Calculated properties

The initial uptake of bis(1-dimethylamino-2-propoxo)copper with no inhibitor on bare TiN(100) compared with a-Si3N4 terminated by 4.3 NH2 and 4.3 NH groups per nm² (P_prec = 10 Pa) was studied in transition-state theory on optB88-vdW//r2SCAN+rVV10 (no better than guessing on published processes) (remark: r2SCAN+rVV10 missed its lab check on sticking probabilities; first steps on ideal surfaces, not a film's selectivity; one patch of a glass that a learned potential made; the slab has a lower form; this approach missed its lab check on selectivity; uptake on TiN(100) may be too high), where its decades of uptake selectivity, TiN(100) over Si3N4, at 250 °C equals 1.5 and its decades of uptake selectivity, TiN(100) over Si3N4, at 350 °C equals 1.5.